Formula  System  Theory  Remark  Result
surface reaction IrH(PF3)4_ads → Ir(PF3)4_ads + H_ads on Ir(111) with 5.0 × 10¹⁴ cm⁻² of preadsorbed P  periodic surface cell of 1.61 square nanometres  harmonic transition-state theory on rev-vdW-DF2  this method missed its lab check on clean surfaces' barriers  log₁₀ of the forward rate constant k_f (s⁻¹) at 200 °C -0.5; log₁₀ of the forward rate constant k_f (s⁻¹) at 300 °C 2.0; log₁₀ of the forward rate constant k_f (s⁻¹) at 400 °C 3.8; 300 °C reverse rate constant per site at unit coverages, log10(k/s⁻¹) -1.2; log10 of the probability of reaction per surface impingement from the gas at 300 °C -11.7
the reaction H2O2* → 2 OH* on Mo(110) precovered with 2.3 (EtCp) per nm²  1.75 nm² cell  harmonic transition-state theory on rev-vdW-DF2  this method missed its lab check on clean surfaces' barriers; an adsorbed state may be short-lived; no saddle, as the path falls straight to the products  log₁₀ of the forward rate constant k_f (s⁻¹) at 200 °C 12.5; log₁₀ of the forward rate constant k_f (s⁻¹) at 300 °C 12.4; log₁₀ of the forward rate constant k_f (s⁻¹) at 400 °C 12.3
decomposition of surface-bound CHCHCCHCHCHCO to surface-bound CHCHCCHCHCHC and oxygen adatom on Rh(100)  -  harmonic transition-state theory on rev-vdW-DF2  this method missed its lab check on barriers  log₁₀ of the forward rate constant k_f (s⁻¹) at 200 °C -2.6; log₁₀ of the forward rate constant k_f (s⁻¹) at 300 °C 0.1; log₁₀ of the forward rate constant k_f (s⁻¹) at 400 °C 2.0; 300 °C reverse rate constant per site at unit coverages, log10(k/s⁻¹) 1.5
loss of one O atom from adsorbed RuOF4 to the Ru(0001) surface, leaving RuF4* and O*, at a silicon precoverage of 11.8 atoms per nm²  lateral cell area: 1.02 nm²  harmonic transition-state theory on rev-vdW-DF2  this method missed its lab check on clean surfaces' barriers; the surface itself rearranges; an adsorbed state may be short-lived; it may split as it lands; the layer has a lower arrangement that the search missed; no saddle was found on the path; may be too fast, as any rise to the separated fragments isn't counted; further bonds break past the saddle  log₁₀ of the forward rate constant k_f (s⁻¹) at 200 °C 13.0; log₁₀ of the forward rate constant k_f (s⁻¹) at 300 °C 13.1; log₁₀ of the forward rate constant k_f (s⁻¹) at 400 °C 13.1